First-principles data

formula	system	theory	remark	NQCC C_Q for Ga-71 [MHz]	asymmetry parameter of the nuclear quadrupole interaction
amorphous phase of InGaZnO4 (270 K/ps quench)	Ga atom (bonded to 4 O; 3.82 Å from the defect) at interstitial H (charge +1; as a hydroxyl; nearest metals Zn at 2.5 Å, Zn at 2.5 Å, In at 2.7 Å, Ga at 3.0 Å and Ga at 3.0 Å)	DFT-r2SCAN	such values missed their lab check; a learned potential made the glass	8.0	0.67